Calculated properties

2H-WS2 (+1.2% shear deformation between [0001] and [11-20]) was studied in GFN1-xTB (tight binding) (remark: doubtful: it relaxed to a cell whose proportions differ from the given one's by over 8%), where its E_strained − E_unstrained equals 0.099 meV per atom and its shear stress equals 0.150 GPa.
ScZn2LiSe4 [I-42m] (under 1 GPa pressure) was studied in PET-OMat-S (machine-learned potential), where its lowest Γ-point phonon frequency excluding acoustic modes (imaginary reported as negative) equals 64.94 cm^-1.
Within r²SCAN, Ba2SrAl2MoO9 [P-3m1] is found to have a ⟨ε∞⟩ of 4.663 and an orientationally averaged refractive index in the long-wavelength limit of 2.159.
Within MACE-MPA-0 (machine-learned potential), IrC2 [Immm] (on the lattice of IrB2) (remark: doubtful: it relaxed to a cell whose proportions differ from the given one's by over 8%) is found to have a largest normal-mode wavenumber at the simulation cell's Brillouin-zone center of 1215 cm^-1.
Within PBEsol, AlAgMg2Ba [I4mm] is found to have a basal-plane ρλ of 17.01 10⁻¹⁶ Ω m², a ρλ along the c-axis of 16.64 10⁻¹⁶ Ω m², a ν (Hill average) of 0.387, a vL (polycrystal) of 3.599 km/s, a transverse sound velocity vt of the polycrystalline aggregate of 1.547 km/s and a θD from elastic constants of 175.2 K.
GaNi2Nb [P4/mmm] was studied in vdW-DF-cx, where its electronic density of states near the Fermi level (within about 0.2 eV) equals 0.686 states/eV per atom and its average band velocity magnitude at EF equals 4.532 10⁵ m/s.
Al2RhTi [P-6m2] (at the lattice parameters of TiAgAl2) was studied in r²SCAN, where its lowest Γ-point phonon frequency excluding acoustic modes (imaginary reported as negative) equals 111.3 cm^-1.
LaCoNiP2 [I-4m2] (+1% biaxial strain in the (001) plane) was studied in PBEsol, where its electronic density of states near the Fermi level (within about 0.2 eV) equals 0.919 states/eV per atom, its electron spin polarization in an energy window around EF equals -28.56 %, its maximum local spin moment equals 0.617 μ_B, its E_strained − E_unstrained equals 0.959 meV per atom and its average in-plane normal stress (+ tensile, − compressive) equals 0.818 GPa.